Ca4SbB3O10 (space group Cm) | PBE | mean distance from the Ca site to its first shell of neighbours 2.429 Å